First-principles data

| compound | case | functional | remark | result |
|---|---|---|---|---|
| gaseous Ge(OH)(dmamp) | name: (1-dimethylamino-2-methyl-2-propoxo)(hydroxo)germanium | G0W0@ωB97X-D3(BJ)//ωB97X-D3(BJ) | - | negative of the energy of occupied level 1 relative to vacuum, counted from the highest, degenerate levels grouped 8.4 eV; negative of the energy of occupied level 2 relative to vacuum, counted from the highest, degenerate levels grouped 9.4 eV; negative of the energy of occupied level 3 relative to vacuum, counted from the highest, degenerate levels grouped 10.1 eV; negative of the energy of occupied level 4 relative to vacuum, counted from the highest, degenerate levels grouped 10.7 eV; negative of the energy of occupied level 5 relative to vacuum, counted from the highest, degenerate levels grouped 11.2 eV; negative of the energy of occupied level 6 relative to vacuum, counted from the highest, degenerate levels grouped 12.3 eV |
| gaseous RhCp(CO) | name: carbonyl(cyclopentadienyl)rhodium | G0W0@ωB97X-D3(BJ)//ωB97X-D3(BJ) | not checked against measurements; a ground state's spin is unsure | negative of the energy of occupied level 1 relative to vacuum, counted from the highest, degenerate levels grouped 6.9 eV; negative of the energy of occupied level 2 relative to vacuum, counted from the highest, degenerate levels grouped 7.9 eV; negative of the energy of occupied level 3 relative to vacuum, counted from the highest, degenerate levels grouped 8.6 eV; negative of the energy of occupied level 4 relative to vacuum, counted from the highest, degenerate levels grouped 9.4 eV; negative of the energy of occupied level 5 relative to vacuum, counted from the highest, degenerate levels grouped 10.1 eV; negative of the energy of occupied level 6 relative to vacuum, counted from the highest, degenerate levels grouped 13.4 eV |
| gaseous SiCpH3 | name: (cyclopentadienyl)silane | G0W0@ωB97X-D3(BJ)//ωB97X-D3(BJ) | - | negative of the energy of occupied level 1 relative to vacuum, counted from the highest, degenerate levels grouped 8.6 eV; negative of the energy of occupied level 2 relative to vacuum, counted from the highest, degenerate levels grouped 10.1 eV; negative of the energy of occupied level 3 relative to vacuum, counted from the highest, degenerate levels grouped 12.2 eV; negative of the energy of occupied level 4 relative to vacuum, counted from the highest, degenerate levels grouped 12.4 eV; negative of the energy of occupied level 5 relative to vacuum, counted from the highest, degenerate levels grouped 12.5 eV; negative of the energy of occupied level 6 relative to vacuum, counted from the highest, degenerate levels grouped 13.1 eV |
| gaseous CFBr2I | name: dibromofluoroiodomethane | G0W0@ωB97X-D3(BJ)//ωB97X-D3(BJ) | - | negative of the energy of occupied level 1 relative to vacuum, counted from the highest, degenerate levels grouped 10.0 eV; negative of the energy of occupied level 2 relative to vacuum, counted from the highest, degenerate levels grouped 10.3 eV; negative of the energy of occupied level 3 relative to vacuum, counted from the highest, degenerate levels grouped 10.9 eV; negative of the energy of occupied level 4 relative to vacuum, counted from the highest, degenerate levels grouped 11.3 eV; negative of the energy of occupied level 5 relative to vacuum, counted from the highest, degenerate levels grouped 11.5 eV; negative of the energy of occupied level 6 relative to vacuum, counted from the highest, degenerate levels grouped 12.0 eV |
| gaseous SiF3I | name: trifluoroiodosilane | G0W0@ωB97X-D3(BJ)//ωB97X-D3(BJ) | - | negative of the energy of occupied level 1 relative to vacuum, counted from the highest, degenerate levels grouped 11.0 eV; negative of the energy of occupied level 2 relative to vacuum, counted from the highest, degenerate levels grouped 13.3 eV; negative of the energy of occupied level 3 relative to vacuum, counted from the highest, degenerate levels grouped 16.0 eV; negative of the energy of occupied level 4 relative to vacuum, counted from the highest, degenerate levels grouped 16.5 eV; negative of the energy of occupied level 5 relative to vacuum, counted from the highest, degenerate levels grouped 17.2 eV; negative of the energy of occupied level 6 relative to vacuum, counted from the highest, degenerate levels grouped 17.8 eV |
| gaseous BCl(OH)2 | name: chlorodihydroxyborane | G0W0@ωB97X-D3(BJ)//ωB97X-D3(BJ) | - | negative of the energy of occupied level 1 relative to vacuum, counted from the highest, degenerate levels grouped 12.3 eV; negative of the energy of occupied level 2 relative to vacuum, counted from the highest, degenerate levels grouped 12.8 eV; negative of the energy of occupied level 3 relative to vacuum, counted from the highest, degenerate levels grouped 13.3 eV; negative of the energy of occupied level 4 relative to vacuum, counted from the highest, degenerate levels grouped 15.0 eV; negative of the energy of occupied level 5 relative to vacuum, counted from the highest, degenerate levels grouped 15.3 eV; negative of the energy of occupied level 6 relative to vacuum, counted from the highest, degenerate levels grouped 16.7 eV |
| gaseous HfCl(OH)3 | name: chlorotrihydroxohafnium | G0W0@ωB97X-D3(BJ)//ωB97X-D3(BJ) | not checked against measurements | negative of the energy of occupied level 1 relative to vacuum, counted from the highest, degenerate levels grouped 11.3 eV; negative of the energy of occupied level 2 relative to vacuum, counted from the highest, degenerate levels grouped 11.8 eV; negative of the energy of occupied level 3 relative to vacuum, counted from the highest, degenerate levels grouped 12.1 eV; negative of the energy of occupied level 4 relative to vacuum, counted from the highest, degenerate levels grouped 12.3 eV; negative of the energy of occupied level 5 relative to vacuum, counted from the highest, degenerate levels grouped 12.7 eV; negative of the energy of occupied level 6 relative to vacuum, counted from the highest, degenerate levels grouped 12.9 eV |
| gaseous SnS | name: tin monosulfide | G0W0@ωB97X-D3(BJ)//ωB97X-D3(BJ) | - | negative of the energy of occupied level 1 relative to vacuum, counted from the highest, degenerate levels grouped 9.5 eV |
| gaseous YMe2 | name: dimethylyttrium | G0W0@ωB97X-D3(BJ)//ωB97X-D3(BJ) | not checked against measurements | negative of the energy of occupied level 1 relative to vacuum, counted from the highest, degenerate levels grouped 5.9 eV; negative of the energy of occupied level 2 relative to vacuum, counted from the highest, degenerate levels grouped 8.8 eV; negative of the energy of occupied level 3 relative to vacuum, counted from the highest, degenerate levels grouped 9.3 eV; negative of the energy of occupied level 4 relative to vacuum, counted from the highest, degenerate levels grouped 13.1 eV; negative of the energy of occupied level 5 relative to vacuum, counted from the highest, degenerate levels grouped 20.9 eV; negative of the energy of occupied level 6 relative to vacuum, counted from the highest, degenerate levels grouped 32.3 eV |
| gaseous SeH | name: selenium monohydride | G0W0@ωB97X-D3(BJ)//ωB97X-D3(BJ) | not checked against measurements | negative of the energy of occupied level 1 relative to vacuum, counted from the highest, degenerate levels grouped 9.6 eV; negative of the energy of occupied level 2 relative to vacuum, counted from the highest, degenerate levels grouped 10.0 eV; negative of the energy of occupied level 3 relative to vacuum, counted from the highest, degenerate levels grouped 11.3 eV; negative of the energy of occupied level 4 relative to vacuum, counted from the highest, degenerate levels grouped 13.6 eV; negative of the energy of occupied level 5 relative to vacuum, counted from the highest, degenerate levels grouped 14.0 eV; negative of the energy of occupied level 6 relative to vacuum, counted from the highest, degenerate levels grouped 21.9 eV |
| gaseous Ta(NtBu)Cl3 | name: (tert-butylimido)trichlorotantalum | G0W0@ωB97X-D3(BJ)//ωB97X-D3(BJ) | not checked against measurements | negative of the energy of occupied level 1 relative to vacuum, counted from the highest, degenerate levels grouped 10.0 eV; negative of the energy of occupied level 2 relative to vacuum, counted from the highest, degenerate levels grouped 11.8 eV; negative of the energy of occupied level 3 relative to vacuum, counted from the highest, degenerate levels grouped 12.2 eV; negative of the energy of occupied level 4 relative to vacuum, counted from the highest, degenerate levels grouped 12.5 eV; negative of the energy of occupied level 5 relative to vacuum, counted from the highest, degenerate levels grouped 12.9 eV; negative of the energy of occupied level 6 relative to vacuum, counted from the highest, degenerate levels grouped 13.1 eV |
| gaseous Ti(NHMe)(NMe2)3 | name: tris(dimethylamido)(methylamido)titanium | G0W0@ωB97X-D3(BJ)//ωB97X-D3(BJ) | not checked against measurements | negative of the energy of occupied level 1 relative to vacuum, counted from the highest, degenerate levels grouped 7.9 eV; negative of the energy of occupied level 2 relative to vacuum, counted from the highest, degenerate levels grouped 8.2 eV; negative of the energy of occupied level 3 relative to vacuum, counted from the highest, degenerate levels grouped 8.7 eV; negative of the energy of occupied level 4 relative to vacuum, counted from the highest, degenerate levels grouped 10.8 eV; negative of the energy of occupied level 5 relative to vacuum, counted from the highest, degenerate levels grouped 10.9 eV; negative of the energy of occupied level 6 relative to vacuum, counted from the highest, degenerate levels grouped 11.2 eV |